Computed values

Formula & Symmetry & Case & Theory & Remark & Result \\
\hline
SnSi5 & P3m1 & - & GFN1-xTB (tight binding) & without LO-TO splitting & highest phonon wavenumber at q = 0 (without LO–TO splitting) 466 cm^-1 \\
In3GaSe2S2 & R3m & +3% biaxial strain in the (0001) plane & PBE+D3(BJ) & - & volume per atom 27.4 Å³ per atom \\